DFT results

* amorphous InGaZnO4 with 6.9 OH per nm², Si atom (in C6H18N3Si; bonded to 3 N, and to O of the surface) of reacted SiH(NMe2)3 (split into C6H18N3Si (on O) and H (on Ga)), coverage 0.86 per nm²: PBEsol ΔSCF on r2SCAN+rVV10 geometries (remark: its lab check passed, but had no case like this; one small patch, and a learned potential made the glass; the surface is metastable, as it has a lower form; other products may be lower) core-level Si 2p3/2 binding energy (from the vacuum level of the adsorbate-free surface, calibrated to one measured line) 106.26 eV
* a free-standing (111) film of 4 cation layers cut from polar orthorhombic (Pca21) ZrO2, polar axis c, bare: r2SCAN+rVV10 (remark: not checked against measurements; rough) energy of a triplet state above the singlet 4.3 eV
* contact between hcp Os(0001) (bottom) and fcc Rh(111) (top), ordered bottom → top, strained ≤0.9%, close-packed directions in parallel: r²SCAN (remark: an idealized interface) net Bader charge per area of the lower Os 1.0 e/nm², net Bader charge per area of the upper Rh -1.0 e/nm²
* Si(100)-(2×1) with one OH and one H on each dimer, all OH on the same side of the dimer row, etch step (*Si)2(*SiH)Si(OH) + HF(g) → (*Si)2SiF(OH) + *SiH2 (HF breaking the Si-Si dimer bond), simulation cell with a 1.18 nm² cross-section parallel to the surface: transition-state theory on ωB97M-V//r2SCAN+rVV10 with a CCSD(T) cluster correction (remark: r2SCAN+rVV10 missed its lab check on barriers; a higher saddle may lie on the way; a lower path may exist) log10 of the rate of crossing the barrier in s⁻¹ (from the gas at 1 Torr, per free site, 25 °C) -21.2, log10 of the rate of crossing the barrier in s⁻¹ (from the gas at 1 Torr, per free site, 250 °C) -10.8, log10 of the rate of crossing the barrier in s⁻¹ (from the gas at 1 Torr, per free site, 600 °C) -5.2, log10 of the rate constant of crossing the barrier in s⁻¹ (from the adsorbed state, 25 °C) -21.1, log10 of the rate constant of crossing the barrier in s⁻¹ (from the adsorbed state, 250 °C) -6.3, log10 of the rate constant of crossing the barrier in s⁻¹ (from the adsorbed state, 600 °C) 1.6
* gaseous ZnEtI, name: ethyliodozinc: r2SCAN-D4//ωB97X-D3(BJ) (remark: this method's mean absolute error is over its lab check's limit) vertical ionization energy 9.12 eV
* dissociation of adsorbed cyclo[C(CH2CH3)(SiH)CHCHCHCH] into adsorbed EtCp and SiH on the Si-terminated IrSi(011) surface (lattice parameters b < a < c): harmonic transition-state theory on r2SCAN+rVV10//rev-vdW-DF2 (remark: the same calculation in rev-vdW-DF2 missed its lab check on barriers; no saddle, as the path falls straight to the products) log10 of the forward rate constant in s⁻¹ (200 °C) 8.1, log10 of the forward rate constant in s⁻¹ (300 °C) 8.9, log10 of the forward rate constant in s⁻¹ (400 °C) 9.5, log10 of the backward rate constant in s⁻¹ (300 °C, per site at unit coverages) 9.5
* HfCl4 adsorbate on a hydroxylated α-Al2O3(0001) surface with a bridging OH coverage of 15.3 per nm², adsorbed without dissociation, 0.73/nm²: RPA@PBEsol//r2SCAN+rVV10 (remark: not checked against measurements) adsorption energy (negative if bound) -2.29 eV
* gas-phase oxidative addition Ru(PhEt) + CH3OH → RuH(CH3O)(PhEt), PhEt: ethylbenzene: r2SCAN-D4//ωB97X-D3(BJ) (ωB97X-V for some structures) (remark: the same calculation in ωB97M-V missed its lab check on activation energies) activation enthalpy at 298 K (from separated reactants, triplet path) -16.2 kJ/mol
* gas-phase dissociation InCpMe2⁺ → InMe2 + Cp⁺: ωB97M-V//ωB97X-D3(BJ) (remark: not checked against measurements) dissociation energy at 0 K 3.48 eV
* hydroxylated α-cristobalite SiO2(101) (single silanols, 4.9 OH/nm²), C atom (in a molecule with no bond to the surface; bonded to 2 H and 2 C; one of 2 alike) of intact adsorbed (benzene)(1,3-cyclohexadiene)ruthenium, 0.61 nm⁻² coverage: HSE06 ΔSCF on r2SCAN+rVV10 geometries (remark: its lab check passed, but had no case like this) core-level C 1s binding energy (from the vacuum level of the adsorbate-free surface, calibrated to one measured line) 289.97 eV
* layered hexagonal (held flat) ZnO, clamped to the wurtzite phase's (0001) plane at +1% biaxial strain: RPA@r2SCAN on r2SCAN+rVV10 geometries (remark: not checked against measurements) energy relative to the wurtzite film 222.1 meV per formula unit
* bare Cu(111) versus amorphous SiO2 with 4.1 OH per nm², initial uptake of HfI4 after the inhibitor (dimethylamino)trimethylsilane (100 Pa; a layer with a one-molecule gap in each cell wherever it stays), precursor at 10 Pa: transition-state theory on rev-vdW-DF2//r2SCAN+rVV10 (no better than guessing on published processes) (remark: this method missed its lab check on sticking probabilities; first steps on ideal surfaces, not a film's selectivity; one patch of a glass that a learned potential made; the reference surface relaxed to a lower form; the slab has a lower form; this approach missed its lab check on selectivity; uptake on Cu(111) may be too high; uptake on SiO2 may be too high) log10 of the uptake rate on Cu(111) over that on SiO2 (150 °C) 6.2, log10 of the uptake rate on Cu(111) over that on SiO2 (250 °C) 6.0